Formula	Symmetry	System	Functional	Result
m-ZrO2	-	nearest-neighbor Al_Zr–V_O pair, defect charge +1, O site with CN = 3, host d(O–Zr) = 2.05–2.16 Å	DFT (r2SCAN)	Zr Bader charge (one atom, 3.1 Å from the defect center) 2.62 e; Zr Bader charge (one atom, 3.2 Å from the defect center) 2.66 e; average net Bader charge of 2 oxygen atoms at a distance of 3.3 Å from the defect centre -1.33 e; Zr Bader charge (one atom, 3.3 Å from the defect center) 2.60 e; average net Bader charge of 2 oxygen atoms at a distance of 3.6 Å from the defect centre -1.33 e; O Bader charge (one atom, 3.7 Å from the defect center) -1.33 e
ordered Hf0.5Zr0.5O2	#7	nearest-neighbor F_O–F_O pair, polar orthorhombic phase, Hf and Zr in alternate (001) planes, charge -2, on the O site with 2 Zr at 2.04 to 2.16 Å and 1 Hf at 2.13 Å and the O site with 2 Zr at 2.03 to 2.16 Å and 1 Hf at 2.13 Å, atom: Zr with 6 O at 2.20 to 2.88 Å and 2 F at 2.20 to 2.31 Å, 2.2 Å from the defect	DFT (r2SCAN)	QTAIM atomic charge of Zr in the ground state 1.66 e; shift in the QTAIM atomic charge of Zr from its value in the defect-free crystal -1.01 e